DFT results

[r²SCAN] Ti2WN4 [Cmmm, orthorhombic]: bulk modulus B0 = 226 GPa
[GGA-PBEsol] Ti3Al6Ge [Cmmm]: volume per atom = 15.7 Å³ per atom
[r²SCAN] Zr3PS4 [P6_3/mmc, hexagonal]: heat of formation = -1.69 eV atom⁻¹
[r2SCAN+rVV10] Li3Ba4CuP4 [P6_3/mmc, hexagonal]: heat of formation = -1.04 eV atom⁻¹
[r2SCAN+rVV10] (0 1 0) SiBrCl surface [Cmcm, orthorhombic]: surface energy γ = 0.05 J/m^2
[HSE06] CaLa2Co2ThO8 [P4/mmm, tetragonal]: volume per atom = 13.8 Å³ per atom
[r²SCAN] Y10Rh3Pd27 [I4/m, tetragonal] (remark: the magnetic order is undecided): maximum magnetic moment on an individual atom = 0.75 μ_B, magnetization = 0.05 T, spin polarization ratio at the Fermi energy (absolute value) = 25 %, lowest energy among non-FM spin configurations, referenced to FM = 0.0 meV per magnetic atom
[a fit to the RPA's screening (on r2SCAN's bands)] Ag2InAlO4 [P-3m1, trigonal]: inverse screening length = 1.39 Å⁻¹
[r2SCAN+rVV10] C4N5S3 [P21/c]: heat of formation = 0.28 eV atom⁻¹
[HSE06] Dy2SiO5 [C2/c, monoclinic] (remark: 4f levels left out): computed energy band gap = 5.89 eV
[r²SCAN] ZrSb2O7 [C2/c]: computed energy band gap = 2.39 eV
[r²SCAN] (0 1 0) FeCo2Si3 surface [Cmmm, orthorhombic]: vacuum work function = 4.95 eV
[r²SCAN] (1 1 1) orthorhombic bismuth tungstate surface [Pca2_1, orthorhombic]: surface energy γ = 0.67 J/m^2
[r²SCAN] Ca9As2S6 [Pnma], (100) surface: ionization potential (IP) = 2.71 eV
[r²SCAN] FeCoP [Pnma]: maximum magnetic moment on an individual atom = 2.15 μ_B, magnetization = 0.78 T, spin polarization ratio at the Fermi energy (absolute value) = 42 %, lowest energy among non-FM spin configurations, referenced to FM = 33 meV per magnetic atom
[r²SCAN] Ta3Au2C2 [R-3m], (0001) surface (remark: on (0001), next to Au): ΔE‡_diss from H2O(g) (r²SCAN) = 1.13 eV, dissociation barrier of adsorbed H2O (r2SCAN) = 1.43 eV, r2SCAN TS energy for H2O dissociation relative to the gas-phase molecule and clean surface = 1.13 eV, EFS(H2O dissociation, adjacent fragments, r²SCAN) = 0.55 eV